Formula & System & Theory & Remark & Result \\
\hline
substrate-free Hf0.5Zr0.5O2 film with a thickness of 5 cation layers, cut parallel to the (111) plane of the polar Pca21 crystal & c as the polar axis, Hf layers alternating with Zr layers, each surface carrying 4 adsorbed H2O per 45 Å² & r²SCAN+rVV10 & not checked against measurements & mean bond length in cation layer 1 (counted from the polarization's positive face) 2.125 Å; mean bond length in cation layer 2 (counted from the polarization's positive face) 2.129 Å; mean bond length in cation layer 3 (counted from the polarization's positive face) 2.130 Å; mean bond length in cation layer 4 (counted from the polarization's positive face) 2.130 Å; mean bond length in cation layer 5 (counted from the polarization's positive face) 2.135 Å \\
a free-standing (001) film of 6 cation layers cut from tetragonal (P42/nmc) HfO2 & indexed on a 3.6 × 3.6 × 5.2 Å cell, with 3 H2O taken up on each face per 25 Å² cell & r²SCAN+rVV10 & not checked against measurements; the film left that phase as it relaxed, and what it became depends on the search; some molecules are loosely bound and turn easily; sensitive to the arrangement of H & mean bond length in cation layer 1 (counted from the face with the higher vacuum level) 2.112 Å; mean bond length in cation layer 2 (counted from the face with the higher vacuum level) 2.109 Å; mean bond length in cation layer 3 (counted from the face with the higher vacuum level) 2.109 Å; mean bond length in cation layer 4 (counted from the face with the higher vacuum level) 2.109 Å; mean bond length in cation layer 5 (counted from the face with the higher vacuum level) 2.109 Å; mean bond length in cation layer 6 (counted from the face with the higher vacuum level) 2.111 Å \\
free-standing ZrO2 slab (parent phase: monoclinic P21/c, orientation: (-111), cation layers: 5) & bare slab subjected to a biaxial strain of -1.5% & r²SCAN+rVV10 & not checked against measurements & mean bond length in cation layer 1 (counted from the surface, mean of both faces) 2.111 Å; mean bond length in cation layer 2 (counted from the surface, mean of both faces) 2.132 Å; mean bond length in cation layer 3 (counted from the surface, mean of both faces) 2.132 Å \\